Simulation summary

With PBEsol, we obtain for the (11-20) facet of CuCo in P-6m2 (7.4 Å film) a N(E) within ~0.2 eV of EF of 1.111 states/eV per atom, a spin polarisation in the vicinity of the Fermi level of -74.25 % and a maximum spin magnetic moment on a single atom of 1.789 μB. Calculations on Ga2TeSe in P63mc with optB88-vdW yield an orientationally averaged effective hole mass (harmonic average) of 0.151 m0.